[HSE06-D3(BJ)//r2SCAN+rVV10 with a ωB97M-V cluster correction] α-quartz SiO2(0001) with a bare, siloxane-reconstructed surface, etch step (*O)2SiF2 + HF(g) + H2O(g) → (*O)SiF3 + *OH + H2O(g) (HF breaking the Si-O back bond, with H2O as the proton's relay; once the site has reacted with 2 HF), 1.44 nm² supercell (remark: not checked against measurements): pre-reaction coadsorption energy of the two molecules (negative values indicate binding) = -0.79 eV, ΔE (separated reactants → separated products) = -0.27 eV, ΔE (separated reactants → adsorbed products) = -0.84 eV